Sr2RhPd3In4 (#115) was studied in r2SCAN, where its shear modulus equals 13.0 GPa, its Young's modulus equals 37.0 GPa, its Poisson ratio equals 0.42, its density equals 7.59 g/cm³, its hydrostatic bulk modulus equals 75.4 GPa and its universal anisotropy index equals 0.81.
Fr2AgMoCl6 (#225) was studied in r²SCAN+U+rVV10, where its mean electron mass equals 0.53 m_e.
La2Co (C2/m) was studied in r²SCAN+rVV10, where its reflectance (450 nm) equals 58 %, its reflectance (550 nm) equals 59 %, its reflectance (633 nm) equals 57 % and its reflectance (650 nm) equals 57 %.
CdInSnBr5 (#15) was studied in r²SCAN+rVV10, where its band centre from the valence band top (filled shells, Sn 5s) equals -4.96 eV, its electrons per atom (filled shells, Sn 5p) equals 1.4, its electrons per atom (filled shells, Br 4p) equals 5.5 and its band centre from the valence band top (filled shells, Br 4p) equals -2.39 eV.
Within r2SCAN, Pt2CuAu6 (#12) is found to have a field gradient Vzz (Cu) of 0.27 ×10²¹ V/m², a field gradient's asymmetry (Cu) of 0.31, a quadrupole coupling size (Cu) of 1.41 MHz and a highest NQR line (Cu) of 0.716 MHz.
Within r2SCAN, CaScFe2Si2C (#8) is found to have a mean Bader basin volume (Ca) of 12.2 Å³, a mean Bader basin volume (Sc) of 11.3 Å³, a mean Bader basin volume (Fe) of 13.8 Å³, a mean Bader basin volume (Si) of 19.5 Å³ and a mean Bader basin volume (C) of 13.6 Å³.
The 99Ru Mössbauer spectrum of SrLa2Ru (R-3m) was studied in r2SCAN, where its isomer shift against Ru metal (Ru) equals 0.39 mm/s, its quadrupole coupling (Ru) equals -0.20 mm/s, its field gradient Vzz (Ru) equals -2.58 ×10²¹ V/m² and its field gradient's asymmetry (Ru) equals 0.00.
Within r2SCAN, CaPdPtGa2 (I-4m2) is found to have a calculated band gap of 0.00 eV.
Fr2PuO5 (P4/mmm) was studied in r²SCAN+U, where its volume equals 25.3 Å³/atom.
Within r2SCAN, Y3MgAgAu2In2 (#38) is found to have a states at the Fermi level per eV per atom of its element (Y 4d) of 0.78, a states at the Fermi level per eV per atom of its element (Ag 4d) of 0.037, a states at the Fermi level per eV per atom of its element (Au 5d) of 0.062, a states at the Fermi level per eV per atom of its element (In 5s) of 0.032 and a states at the Fermi level per eV per atom of its element (In 5p) of 0.42.
BaAg2AlF8 (P-1) was studied in r2SCAN, where its mean Bader charge (Ag) equals 1.05 e, its mean Bader charge (Ba) equals 1.76 e, its mean Bader charge (Al) equals 2.63 e and its mean Bader charge (F) equals -0.81 e.
Within r2SCAN, LaNi5Ga2 (Immm) is found to have an absorption of a small sphere in water (400 to 700 nm) of 18 μm²/μm³ and an absorption of a small sphere in water (700 to 1350 nm) of 3.8 μm²/μm³.